Formula  Symmetry  Functional  Volume [Å³/atom]
LuTeBr  P4/mmm, No. 123  r²SCAN+rVV10  32.3